Calculated properties

Q: What does LDA give for an SnS-type monolayer of GeTe (in a form that is relaxed from a start with the two planes slid opposite ways, and the metals close together between the chalcogens, on the polar form's lattice) (remark: not checked against measurements; the gap closes, so it's sensitive to the k-mesh)?
A: The energy difference ΔE relative to the polar phase is 150.68 meV per 4-atom cell.

Q: What does LDA give for monolayer SnSe in the SnS structure (at +2% biaxial strain, in a form that is relaxed from a start with the two planes slid opposite ways, and the metals close together between the chalcogens, on the polar form's lattice) (remark: not checked against measurements)?
A: The energy difference ΔE relative to the polar phase is 329.31 meV per 4-atom cell.

Q: What does r²SCAN give for monolayer SnTe in the SnS structure (at -1% biaxial strain, in a form that is relaxed from a start with the two planes slid opposite ways, and the metals close together between the chalcogens, on the polar form's lattice) (remark: not checked against measurements)?
A: The energy difference ΔE relative to the polar phase is 125.22 meV per 4-atom cell.

Q: What does r2SCAN+rVV10 give for an SnS-type monolayer of PbSnSe2 (Sn and Se above, Pb and Se below) (in a form with no polar shift, on the polar form's lattice) (remark: not checked against measurements)?
A: The energy difference ΔE relative to the polar phase is 21.75 meV per 4-atom cell.

Task: estimate the r2SCAN+rVV10 result for an SnS-type monolayer of SnSiS2 (Si and S above, Sn and S below) (lowest form kept from a search in a 2×2 cell, on the polar form's lattice, space group P1) (remark: not checked against measurements; the gap closes away from the polar form, so it's sensitive to the k-mesh; only roughly relaxed, and may have returned to the polar or another known form).
Answer: energy difference ΔE relative to the polar phase -169.00 meV per 4-atom cell

Q: What does PBEsol give for monolayer GeS in the SnS structure (at -2% strain along the zigzag axis with the other axis held, in a form that is relaxed from a start with the two planes slid opposite ways, and the metals close together between the chalcogens, on the polar form's lattice) (remark: not checked against measurements)?
A: The energy difference ΔE relative to the polar phase is 52.29 meV per 4-atom cell.

Q: What does PBEsol give for monolayer PbSnSSe in the SnS structure (Sn, Se above, Pb, S below) (in a form with no polar shift, on its own relaxed lattice) (remark: not checked against measurements; it has no polar well)?
A: The energy difference ΔE relative to the polar phase is 0.01 meV per 4-atom cell.